## Li₃Sr (Pm3̄m, cubic)
DFT-LDA results
remark: doubtful: the cell and its end members may not have kept one structure
mixing energy relative to Sr and Li in the Fm3̄m structure: 123.7 meV atom⁻¹